Calculated properties

[revPBE] TaNbN2 (P-6m2), +1% (0001) biaxial strain: density of electronic states g(E) within roughly 0.2 eV on either side of the Fermi level = 0.199 states/eV per atom, mean Fermi velocity ⟨v_F⟩ = 4.521 10⁵ m/s
[GGA-PBEsol] WSiC2 (R3m) (remark: without LO-TO splitting): top zone-centre optical mode = 781 cm⁻¹